Within r2SCAN+SOC, Ga2As2Se3Te3 in P2/m (-1% uniaxial strain along [010]) is found to have a density of states within about 0.2 eV of the Fermi level of 0.378 states/eV per atom.
Co₃CuNi₂ in P3m1 (at the lattice parameters of Co₃PtNi₂) was studied in N12, where its density of states within about 0.2 eV of the Fermi level equals 1.140 states/eV per atom, its spin polarisation near the Fermi level equals -72.34 % and its largest spin moment on one atom equals 1.639 μB.
Fe₂Co in I4/mmm was studied in r2SCAN, where its density of states within about 0.2 eV of the Fermi level equals 0.341 states/eV per atom, its mean Fermi velocity equals 6.262 10⁵ m/s, its spin polarisation near the Fermi level equals -19.32 %, its shear modulus (Hill average) equals 104.1 GPa, its Young's modulus (Hill average) equals 265.2 GPa and its largest spin moment on one atom equals 2.938 μB.
Co8Pt in I4/mmm (+1% uniaxial strain along [110]) was studied in PBEsol, where its density of states within about 0.2 eV of the Fermi level equals 1.085 states/eV per atom, its spin polarisation near the Fermi level equals -66.46 %, its largest spin moment on one atom equals 1.663 μB, its energy relative to the unstrained cell equals 0.643 meV/atom and its uniaxial stress, positive in tension equals 1.949 GPa.
Sc5SiS4 in I4/m was studied in BLYP, where its density of states within about 0.2 eV of the Fermi level equals 0.491 states/eV per atom.
Sr₂LiAgIn₄Sn₂ in Amm2 was studied in HSE03, where its density of states within about 0.2 eV of the Fermi level equals 0.166 states/eV per atom.
Within TM, CoNiCuAl₂ in P3m1 (at p = 3 GPa) is found to have a density of states within about 0.2 eV of the Fermi level of 0.559 states/eV per atom.
Within v2-sregTM, La2Ir3GaSi4 in P-4m2 (at 3 GPa) is found to have a density of states within about 0.2 eV of the Fermi level of 0.630 states/eV per atom.
GdNi₂P₂ in I4/mmm (+0.8% uniaxial deformation along [100]) was studied in EV93, where its density of states within about 0.2 eV of the Fermi level equals 0.335 states/eV per atom, its spin polarisation near the Fermi level equals 0.20 % and its largest spin moment on one atom equals 6.742 μB.
Within r2SCAN, La2Cu4P3 in I-4m2 (on the lattice of La2Pd4P3) is found to have a density of states within about 0.2 eV of the Fermi level of 0.471 states/eV per atom.
RaCr₂Bi₂ in I4/mmm (at p = 2 GPa) was studied in TM, where its density of states within about 0.2 eV of the Fermi level equals 0.562 states/eV per atom and its largest spin moment on one atom equals 3.691 μB.
Within r2SCAN, HfNb2P in Cmcm (+1.5% biaxial strain in the (001) plane) is found to have a density of states within about 0.2 eV of the Fermi level of 0.388 states/eV per atom, an energy relative to the unstrained cell of 7.100 meV/atom and a mean in-plane stress, positive in tension of 4.482 GPa.